a free-standing (110) film of 8 cation layers cut from polar orthorhombic (Pca21) HfO2, polar axis c, with 3 HCl taken up on each face per 36 Å² cell | PBEsol on r2SCAN+rVV10 geometries (remark: not checked against measurements; some molecules are loosely bound and turn easily; sensitive to the arrangement of H) | magnitude of the difference between its faces' vacuum levels 0.19 eV
a free-standing (010) film of 2 cation layers cut from polar orthorhombic (Pca21) ZrO2, polar axis c, with 2 H2O taken up on each face per 27 Å² cell | r2SCAN on r2SCAN+rVV10 geometries (remark: not checked against measurements; sensitive to the arrangement of H) | magnitude of the difference between its faces' vacuum levels 0.00 eV